{"compound": "indium zinc oxide (amorphous, 1 In per 5 Zn)", "system": "Zn atom (neighbours O at 1.87, 1.92, 2.11 and 2.17 Å; nearest metal Zn at 3.07 Å; 2.75 Å from the defect) at interstitial H (charge +1; as a hydroxyl; nearest metals Zn at 2.3 Å, Zn at 2.4 Å, Zn at 2.8 Å, Zn at 2.8 Å and Zn at 2.8 Å)", "method": "HSE06 on r2SCAN geometries", "remark": "such values missed their lab check; a learned potential made the glass; the sign means little, as η is near 1", "C_Q(⁶⁷Zn) [MHz]": -42.5, "quadrupolar asymmetry": 0.87}